Computed values

- Na2Ca3I8 [C2/m, No. 12]: r2SCAN shifted to the HSE06 gap + spin-orbit coupling onset of direct absorption at 1 per μm 4.88 eV, theoretical onset above band gap 0.31 eV, onset of direct absorption at 10 per μm 5.16 eV, direct absorption at 589 nm 0.00 per μm, efficiency of an ideal solar cell 0.5 μm thick by direct absorption 0.0 %